H2 on the (211) surface of iridium precovered with 1.8 CH2CHCH2 species per nm², lateral cell area: 1.09 nm² by optB88-vdW//rev-vdW-DF2 (remark: the same calculation in rev-vdW-DF2 missed its lab check on clean surfaces; it may split as it lands) → adsorption energy (negative values indicate binding) -0.12 eV
O vacancy near the Al2O3/Ga-terminated GaAs(001) interface, 0.1 Å into the amorphous Al2O3 from interface 2, the lower cation-terminated (001) face of GaAs against Al2O3, at a site bonded to 1 Al + 2 Ga by HSE06 (remark: one site in one model; a metastable level; a lower structure may be missing; this method missed its lab check; includes rebonding) → ε_vert(+2→+1) − E_VBM(GaAs) 1.39 eV, energy gained by relaxing the defect in charge state +1 from the geometry of charge state +2 0.67 eV, mass-weighted structural difference between the equilibrium geometries in charge states +2 and +1 15.1 amu^½ Å